compound, space group, case, method, remark, result
hexagonal tantalum disilicide, P6_222, Ga dopant on a Si site, r²SCAN, not checked against measurements, solution energy (against bulk Ga and bulk Si) 0.30 eV
cubic trimolybdenum silicide, Pm-3n, "Al dopant on a Mo site, rich limits from the elemental reference phases or the onset of spontaneous vacancy formation, neglecting secondary compound phases", r²SCAN, not checked against measurements, "solution energy (Mo-rich, Al from bulk Al) 0.91 eV; solution energy (Si-rich, Al from bulk Al) 0.47 eV"
Ti3SiC2, P63/mmc, Bi on Si's site, optB86b-vdW on r²SCAN geometries, not checked against measurements, solution energy (against bulk Bi and bulk Si) 1.24 eV
trigonal divanadium nitride, P-31m, "Ag dopant on a N site, lowest of the nonequivalent sites, elemental-reference or zero-vacancy-energy bounds for the rich limits, equilibrium with other compounds disregarded", optB86b-vdW on r²SCAN geometries, not checked against measurements, "solution energy (V-rich, Ag from bulk Ag) 5.55 eV; solution energy (N-rich, Ag from bulk Ag) 8.83 eV"
hexagonal vanadium aluminum carbide, P6_3/mmc, Bi dopant on a vanadium site, RPBE on r²SCAN geometries, not checked against measurements, solution energy (against bulk Bi and bulk V) 6.23 eV
cubic zirconium monocarbide, Fm-3m, "Rh dopant on a C site, rich limits from the elemental reference phases or the onset of spontaneous vacancy formation, neglecting secondary compound phases", r²SCAN, not checked against measurements, "solution energy (Zr-rich, Rh from bulk Rh) 3.17 eV; solution energy (C-rich, Rh from bulk Rh) 4.32 eV"
cubic rhodium aluminide, Pm-3m, W dopant on a Rh site, RPBE on r²SCAN geometries, not checked against measurements, solution energy (against bulk W and bulk Rh) 2.94 eV
hexagonal tungsten carbide, P-6m2, Ca dopant on a W site, RPBE on r²SCAN geometries, not checked against measurements; may not be converged with the cell's size, solution energy (against bulk Ca and bulk W) 5.80 eV
cubic OsAl, Pm-3m, Sc dopant on an Os site, RPBE on r²SCAN geometries, not checked against measurements, solution energy (against bulk Sc and bulk Os) 0.13 eV
excess Ir atom in non-crystalline CaMgSi2O6, -, "charge state 0, averaged over the lowest-energy site in each cell", HSE06 on r²SCAN geometries, not checked against measurements; a learned potential made the glass, solution energy (against a free Ir atom) -2.62 eV
Mo2C, Pbcn, Ag on Mo's site, optB86b-vdW on r²SCAN geometries, not checked against measurements, solution energy (against bulk Ag and bulk Mo) 2.82 eV